DFT results

Task: estimate the r2SCAN+rVV10 result for the reaction Si-N + HF → Si-F + H-N of one molecule with one Si-N bond in Si44N62H26 model of a-SiN:H with 20% hydrogen content (at one 1.79 Å bond picked for a low transition state, with the attacked Si bonded to 1 H and 3 N, and the leaving N to 1 H and 2 Si at angles of 109° and 136° to the bond, in the product) (remark: the glass is a bond-switching model; the molecule falls apart with no barrier).
Answer: distance from the attacked Si to the leaving N 2.55 Å, distance from the attacked Si to the molecule's F 1.64 Å, distance from the molecule's F to the transferred H 2.02 Å and distance from the leaving N to the transferred H 1.02 Å

Q: What does r2SCAN+rVV10 give for the reaction Si-N + H2O → Si-OH + H-N of one molecule with one Si-N bond in a-SiCN:H (39 at.% H, Si36N22C28H54) (at one 1.72 Å bond picked as typical, with the attacked Si bonded to 3 N and 1 C, and the leaving N to 1 H and 2 Si at angles of 118° and 128° to the bond, with the molecule beside it, before it reacts) (remark: the glass is a bond-switching model)?
A: The distance from the attacked Si to the leaving N is 1.72 Å, the distance from the attacked Si to the molecule's O is 5.67 Å, the distance from the molecule's O to the transferred H is 0.97 Å and the distance from the leaving N to the transferred H is 4.90 Å.

Task: estimate the r2SCAN+rVV10 result for the reaction Si-N + H2O → Si-OH + H-N of one molecule with one Si-N bond in Si2N2O in the amorphous state (encounter complex before reaction at one 1.79 Å bond selected for a low-lying TS, attacked Si centre with 4 N ligands, departing N linked to 3 Si at 93° and 156° to that bond) (remark: a learned potential made the glass).
Answer: distance from the attacked Si to the leaving N 1.79 Å, distance from the attacked Si to the molecule's O 3.30 Å, distance from the molecule's O to the transferred H 0.97 Å and distance from the leaving N to the transferred H 3.57 Å